DFT results

Within PBEsol, Ni5As (#12) is found to have a Debye temperature (elastic) of 390.0 K.
Ti2B (#12) was studied in PBEsol, where its Debye temperature (elastic) equals 652.6 K.
Within MACE-MPA-0 (machine-learned potential), Zr2ZnN (#63) is found to have a Debye temperature (elastic) of 435.9 K.
Within MACE-MPA-0 (machine-learned potential), CaZnO2 (Pnma) is found to have a Debye temperature (elastic) of 491.8 K.
Cd4HgS2Te3 (#8) was studied in PET-OMAD-S (machine-learned potential), where its Debye temperature (elastic) equals 165.6 K.
MgHf5N6 (#12) was studied in PBEsol, where its Debye temperature (elastic) equals 568.4 K.
ordered BaAs2.5P0.5 (#8) was studied in HSE06, where its Debye temperature (elastic) equals 227.1 K.
Within PET-OMat-S (machine-learned potential), Sr3Mn2NiO9 (#164) is found to have a Debye temperature (elastic) of 493.4 K.
V2W2B3C (#8) was studied in PET-OMAD-S (machine-learned potential), where its Debye temperature (elastic) equals 648.9 K.
Within r2SCAN, Ba3SrO4 (Cmmm) is found to have a Debye temperature (elastic) of 324.4 K.
Ti2Mo3Si3 (Ibam) was studied in PBEsol, where its Debye temperature (elastic) equals 571.8 K.
Within PBEsol, XA-type Mn2FeAl (remark: doubtful) is found to have a Debye temperature (elastic) of 501.7 K.
Within SevenNet-l3i5 (machine-learned potential), Sc3AlTe6 (#148) is found to have a Debye temperature (elastic) of 205.6 K.
La2AsTe (#166) was studied in PBEsol, where its Debye temperature (elastic) equals 247.3 K.
Within PBEsol, Zr2ZnIn (#123) is found to have a Debye temperature (elastic) of 302.1 K.
Within SevenNet-0 (machine-learned potential), Ge3Se2O4 (#1) is found to have a Debye temperature (elastic) of 245.8 K.
Ag3Cu (#187) was studied in PBEsol, where its Debye temperature (elastic) equals 257.1 K.
Within PET-MAD-S 1.6 (machine-learned potential), Zr3Pt3Zn2Ga (#38) is found to have a Debye temperature (elastic) of 288.2 K.
MgBeZn2Te4 (Pm) was studied in vdW-DF2, where its Debye temperature (elastic) equals 220.2 K.
Sc2NbZn (#123) was studied in PBEsol, where its Debye temperature (elastic) equals 353.6 K.
Within PBEsol, Cs4ZnAs2 (R-3m) is found to have a Debye temperature (elastic) of 115.3 K.
In3BNP3 (#8) was studied in PBEsol, where its Debye temperature (elastic) equals 372.7 K.
Mg2NbAs3 (#36) was studied in PET-MAD-S 1.6+D3(BJ) (machine-learned potential), where its Debye temperature (elastic) equals 233.8 K.
CaTlSbCl6 (P312) was studied in PBEsol, where its Debye temperature (elastic) equals 136.2 K.